Ba2Mg6GaSi2 (Cm) by r2SCAN meta-GGA → avg. NN distance at the Ga site (5 neighbors) 2.816 Å